Computed values

GdSi2–Si(110) interface by r²SCAN with HSE06 band edges (remark: 4f levels left out) => n-type Schottky barrier height 0.764 eV, p-type Schottky barrier height 0.355 eV [measured: GdSi2 on Si: Schottky barrier for electrons 0.37 eV (n-type Si, not corrected for image force, I-V), Schottky barrier for holes 0.71 eV (p-type Si, not corrected for image force, I-V)]
film of fcc Au(111) on monoclinic Ga4GeO8(20-1) by r²SCAN+rVV10 with HSE06 band edges (remark: this method failed a lab check: a barrier's change between two metals on one substrate) => n-type Schottky barrier height -0.0543 eV, p-type Schottky barrier height 4.30 eV
SrO deposited on 4H-SiC by r²SCAN with hybrid band edges (remark: a learned potential made the glass; this method failed a lab check: barrier for electrons) => conduction-band offset ΔEc (SrO minus 4H-SiC) -0.871 eV
monolayer MoSe2 on Tl(10-10) by r²SCAN+rVV10 with HSE06 band edges (remark: this method failed a lab check: a barrier's change between two contacts, against spectra) => n-type Schottky barrier height 0.398 eV, p-type Schottky barrier height 1.41 eV